DFT results

1T-HfSe2 (P-3m1) was studied in DFT (LDA), where its atomic volume equals 23.2 Å^3/atom.